MoWS<sub>3</sub>Se (Cm) by DFT (LDA) -> harmonic mean of the directional hole effective masses 0.750 m₀
Si<sub>5</sub>GeN<sub>8</sub> (Pm), neutral vacant N site (site 2 of 8), 28-atom cell by DFT-PBEsol -> net spin magnetization integrated over the cell 1 μB, highest spin moment of any atom 0.094 μB
AgPd3 (Pm-3m) by PET-MAD-S 1.6 (machine-learned potential) -> G<sub>H</sub> 43.28 GPa, VRH Young's modulus 118.3 GPa, enthalpy of mixing ΔH<sub>mix</sub> with respect to pure Fm-3m silver and Fm-3m palladium -10.37 meV/atom, Hill-averaged Poisson ratio 0.366, isotropic aggregate V<sub>P</sub> 4.239 km s⁻¹, transverse sound velocity v<sub>t</sub> of the polycrystalline aggregate 1.946 km s⁻¹
BeAuSb (Cmc2<sub>1</sub>) by DFT-PBEsol -> unit-cell parameter a 4.344 Å, unit-cell edge length b 7.528 Å, unit-cell parameter c 7.192 Å
rock-salt SnTe (Fm-3m) by DFT-HSE06 (remark: doubtful: the step to a band edge, which was taken from another method's bands, may not hold here) -> computed gap between the highest occupied and lowest unoccupied levels 0.000 eV
Hg<sub>3</sub>AsSe<sub>3</sub>SI (P6<sub>3</sub>mc), neutral Se-on-Hg antisite defect, 36-atom cell by DFT-PBE -> mean outward NN displacement Δr around the defect -0.004 Å, maximum displacement of a host atom from its unrelaxed position 1.025 Å
Co2ZrSi2 (I4/mmm) by DFT-PBEsol -> unit-cell parameter a 3.705 Å, unit-cell parameter c 9.581 Å, theoretical density 6.698 g cm⁻³, average nearest-neighbor distance 2.350 Å, minimum atomic pair distance r<sub>min</sub> 2.220 Å
zinc blende aluminum phosphide (110) surface (F-43m), 5.8 Å film by PBEsol+D3 -> ionisation energy 5.46 eV